GGA-PBE run on ReO3-type WO₃, -4.5% uniaxial deformation along [001], cell otherwise fixed (remark: doubtful) finished: directional harmonic mean hole mass ⟨1/mh*⟩⁻¹ = 1.745 mₑ
GGA-PBEsol run on Al₂CuAg (Pmmm) finished: ΔEf = -0.1 eV/atom
PET-OMat-S (machine-learned potential) run on HfZr₂CN₂ (I4/mmm) finished: ΔEf = -1.6 eV/atom
r2SCAN meta-GGA run on TiNbHf₂O₈ (I4̄2m) finished: highest spin moment of any atom = 0.786 μB
GGA-PBEsol run on SnSi4Ge5 (R3m), -2.25% biaxial strain in the (0001) plane finished: cell length a = 3.901 Å, length of lattice vector c = 49.66 Å, density ρ = 4.524 g/cm^3, average distance from each atom to its closest neighbor = 2.400 Å, shortest Sn–neighbor distance in the first coordination shell = 2.530 Å, d_max from Sn to its first coordination shell = 2.628 Å
GGA-PBEsol run on Sn₈AuPd (C222) finished: min. optical phonon freq. at Γ (imag. as negative) = 37.90 cm^-1
GGA-PBE run on Sn₂NbSc (Pmn2₁) finished: density ρ = 7.070 g/cm^3, average distance from each atom to its closest neighbor = 2.839 Å, cell length a = 4.200 Å, b lattice parameter = 7.465 Å, length of lattice vector c = 5.623 Å, mean Sn-site bond distance (CN = 9) = 2.971 Å
rev-vdW-DF2 run on MnCl₂ (C2/m), biaxially strained by -1% in the (001) plane finished: atomic volume = 22 A^3/atom
GGA-PBE run on SiTi (I4̄m2) finished: density ρ = 3.945 g/cm^3, average distance from each atom to its closest neighbor = 2.515 Å, cell length a = 4.842 Å, length of lattice vector c = 2.728 Å, mean Ti-site bond distance (CN = 6) = 2.586 Å [observed: SiTi (orthorhombic, Pnma): density = 4.34 g/cm³ (printed as specific gravity)]
GGA-PBEsol run on NbMoN₂ (P6̄m2) finished: density ρ = 8.880 g/cm^3, average distance from each atom to its closest neighbor = 2.165 Å, cell length a = 2.933 Å, length of lattice vector c = 5.445 Å, mean Mo-site bond distance (CN = 6) = 2.157 Å
r2SCAN meta-GGA run on PtAg₂F₆ (P3̄m1) (remark: doubtful: the cell is unstable against strain in DFT) finished: c11 = 95.83 GPa, c12 = 55.00 GPa, c13 = 48.00 GPa, c33 = 69.45 GPa, c44 = -0.32 GPa
GGA-PBEsol run on CuMo (P4/nmm) finished: density ρ = 9.688 g/cm^3, average distance from each atom to its closest neighbor = 2.552 Å, cell length a = 3.155 Å, length of lattice vector c = 5.492 Å, mean Mo-site bond distance (CN = 14) = 2.806 Å
GGA-PBEsol run on BiLi₆As (P4/mmm) finished: ΔEf = -0.6 eV/atom
GGA-PBE run on HfLi₈O₆ (R3̄), biaxially strained by +2% in the (0001) plane finished: perpendicular strain ε⊥ along the (0001) normal = -1.162 %
GGA-PBEsol run on Ge₂TiSiN₄ (I4̄) finished: density of states within about 0.2 eV of the Fermi energy = 0.173 states/eV per atom
GGA-PBEsol run on Ti₃CN₂ (P2₁/m), biaxially strained by -3% in the (001) plane finished: density of states within about 0.4 eV of the Fermi energy = 0.343 states/eV per atom